Calculated properties

We ran HSE06 on monoclinic ZrMgLiNaSe$_4$ (space group P2/m) (-1.5% [100] uniaxial strain, lateral dimensions fixed) and found that its computed electronic band gap is 1.3 eV.

We ran r2SCAN+rVV10 on monoclinic Mo$_2$VZrN$_4$ (space group P2/m) (P2/m-ordered, unlike-pair fraction 44%) and found that its computed electronic band gap is 0.0 eV.

When tetragonal Sn$_5$NiU (space group P4/mmm) is calculated with HSEsol, the computed electronic band gap is 0.0 eV.

We ran r2SCAN on rhombohedral ZnCo$_4$Si$_3$ (space group R3) ((0001) biaxial strain, ε$_∥$ = -2.4%, ε$_⊥$ = 0) and found that its computed electronic band gap is 0.0 eV.

When tetragonal Yb$_4$As$_2$O (space group I4/mmm) is calculated with PBE0 (remark: 4f levels left out), the computed electronic band gap is 2.2 eV.

When orthorhombic Ag$_2$Nb (space group Immm) is calculated with WC, the computed electronic band gap is 0.0 eV.

We ran B3PW91 on orthorhombic TiNAt (space group Pmmn) (lattice fixed to that of HfNAt) and found that its computed electronic band gap is 0.5 eV.

We ran r2SCAN on monoclinic PbSnCaSrTe$_4$ (space group P2/m) (under uniaxial strain of +2% in the [010] direction) and found that its computed electronic band gap is 1.5 eV.

When B-tantalum pentoxide ((001) biaxial strain, ε$_∥$ = +1.5%, ε$_⊥$ = 0) is calculated with GW (G0W0@r2SCAN), the computed electronic band gap is 4.5 eV. As measured, unstrained Ta2O5 (phase not stated) has a band gap of 4.2 eV (300 K).

We ran DSH on monoclinic Al$_2$In$_2$Se$_3$Te (space group Pm) and found that its computed electronic band gap is 1.7 eV.

When trigonal Nb$_2$ZrSi$_2$C$_5$ (space group P3m1) (P3m1-ordered, unlike-pair fraction 30%) is calculated with BEEF-vdW, the computed electronic band gap is 0.0 eV.

We ran r2SCAN on hexagonal Al$_3$Ru (space group P6$_3$/mmc) ((11-20)-plane biaxial strain: -1%) and found that its computed electronic band gap is 0.0 eV.

We ran HSE06+D3 on C6N4 (space group P21/c) (at 6 GPa) and found that its computed electronic band gap is 2.6 eV.

We ran SCAN+rVV10 on chalcopyrite cadmium silicon arsenide and found that its computed electronic band gap is 1.1 eV. Experimentally, it has a band gap of 1.55 eV (chalcopyrite, at Γ).

When tetragonal ZnPbTe$_2$ (space group P4/mmm) is calculated with LAK, the computed electronic band gap is 0.0 eV.

We ran LDA on tetragonal AlCuFe$_2$C (space group P4/mmm) and found that its computed electronic band gap is 0.0 eV.